With DFT (PBE), we obtain for a neutral vacancy on the Bi sublattice (V_Bi) in cubic Li₃Bi (32-atom cell) an average displacement of first-nearest-neighbor atoms away from the defect site of -0.091 Å and a max. displacement of host atoms of 0.185 Å.

With PBE+D3(BJ), we obtain for a neutral vacancy on the S sublattice (V_S) (site 1 of 8) in MoReSn₂S₈ (space group P3m1) (36-atom cell) an average displacement of first-nearest-neighbor atoms away from the defect site of -0.060 Å and a max. displacement of host atoms of 0.241 Å.